compound & space group & case & method & strain perpendicular to the (0001) plane [%] \\
\hline
zinc polonide & P6$_{3}$mc & +2% biaxial strain parallel to (0001) & DFT (r2SCAN) & -1.079 \\